Computed values

r2SCAN+U predicts that the (11-23) surface of Na2Mn3Cl8 (space group R-3m) (ending in 0.5 Cl (out of 2 Cl) over half a plane of Mn, 1.5 Cl (out of 2 Cl) and Cl) has a Mn magnetic moment (topmost sites, within atomic spheres) of 4.34 μ_B.

r2SCAN gives the (101) CoPd₂Se₂ surface (space group Ibam) (top layer Pd, then Se) a Co magnetic moment (topmost sites, within atomic spheres) of 1.78 μ_B.

r2SCAN+U gives the (111̄) LuWO₄ surface (space group P2/c) (top layer O, then 2 O) a W magnetic moment (topmost sites, within atomic spheres) of 0.37 μ_B.

r2SCAN+U gives the (112̄0) SrMnF₆ surface (space group R3̄m) (top layer 2 F, then SrMnF₂) a Mn magnetic moment (topmost sites, within atomic spheres) of 2.48 μ_B.

r2SCAN gives the (110) ZrCr₂ surface (space group Cmcm) (top layer Zr₂Cr, then 2 Cr) a Cr magnetic moment (topmost sites, within atomic spheres) of 3.38 μ_B.

r2SCAN predicts that the (101̄0) Li₂NbF₆ surface (space group P3̄1m) (top layer LiF₂, then NbF₂) has a Nb magnetic moment (topmost sites, within atomic spheres) of 0.48 μ_B.

r2SCAN+U predicts that the (10-14) surface of Ba2NiTeO6 (space group R-3m) (ending in half a plane of Ba over O) has a Ni magnetic moment (topmost sites, within atomic spheres) of 1.53 μ_B.

r2SCAN predicts that the (001) Sc₂Cr₃Si₄ surface (space group P4₁2₁2) (top layer a half-occupied layer of Cr, then Sc) has a Cr magnetic moment (topmost sites, within atomic spheres) of 3.50 μ_B.

r2SCAN predicts that the (101) LaCuMnSe₃ surface (space group P2₁/m) (top layer Se, then Mn) has a Mn magnetic moment (topmost sites, within atomic spheres) of 4.10 μ_B.

r2SCAN gives the (101̄1) LiCa₃OsO₆ surface (space group R3̄c) (top layer a half-occupied layer of LiCa, then O) an Os magnetic moment (topmost sites, within atomic spheres) of 1.12 μ_B.

r2SCAN gives the (012̄) Gd₄Zr₃O₁₂ surface (space group P1̄) (top layer 2 O, then O) a Gd magnetic moment (topmost sites, within atomic spheres) of 6.85 μ_B.

r2SCAN predicts that the (010) surface of orthorhombic Mn2B (space group Fddd) (ending in Mn over Mn2B2) has a Mn magnetic moment (topmost sites, within atomic spheres) of 3.41 μ_B.

r2SCAN gives the (110) MoPt2-type VPt₂ surface (top layer VPt₂, then VPt₂) a V magnetic moment (topmost sites, within atomic spheres) of 1.68 μ_B.

r2SCAN+U predicts that the (010) ZnFe₂(SeO₃)₄ surface (space group Pc) (top layer 2 O, then Se) has a Fe magnetic moment (topmost sites, within atomic spheres) of 3.82 μ_B.

r2SCAN gives the (0001) MgIrF₆ surface (space group R3̄) (top layer a half-occupied layer of Mg, then 3 F) an Ir magnetic moment (topmost sites, within atomic spheres) of 0.47 μ_B.

r2SCAN+rVV10 predicts that the (0001) NiGa₂Se₄ surface (space group P3̄m1) (top layer Se, then Ga) has a Ni magnetic moment (topmost sites, within atomic spheres) of 1.32 μ_B.

r2SCAN gives the (100) MgMnGe surface (space group P4/nmm) (top layer MgMnGe, then MgMnGe) a Mn magnetic moment (topmost sites, within atomic spheres) of 3.85 μ_B.

r2SCAN gives the (0001) hexagonal perovskite Ba₃ZnRu₂O₉ surface (top layer a half-occupied layer of Zn, then 3 O) a Ru magnetic moment (topmost sites, within atomic spheres) of 1.31 μ_B.

r2SCAN predicts that the (100) Mg₂CoRh₅B₂ surface (space group P4/mbm) (top layer Rh, then Mg) has a Co magnetic moment (topmost sites, within atomic spheres) of 2.27 μ_B.

r2SCAN gives the (101) GdTl surface (space group P4/mmm) (top layer GdTl, then GdTl) a Gd magnetic moment (topmost sites, within atomic spheres) of 7.48 μ_B.

r2SCAN gives the (100) gadolinium monosilicide surface (space group Pnma) (top layer Gd, then Si) a Gd magnetic moment (topmost sites, within atomic spheres) of 7.20 μ_B.

r2SCAN gives the (001) Eu₂GeB₂O₈ surface (space group Pbcn) (top layer B, then a half-occupied layer of Ge, 2 O and O) a Eu magnetic moment (topmost sites, within atomic spheres) of 5.96 μ_B.

r2SCAN predicts that the (10-10) surface of Ti6In2N (space group P-3m1) (ending in TiIn over 2 Ti) has a Ti magnetic moment (topmost sites, within atomic spheres) of 0.67 μ_B.

r2SCAN gives the (001) AgCu₂MnSe₄ surface (space group I4̄2m) (top layer a half-occupied layer of Cu, then 2 Se) a Mn magnetic moment (topmost sites, within atomic spheres) of 3.25 μ_B.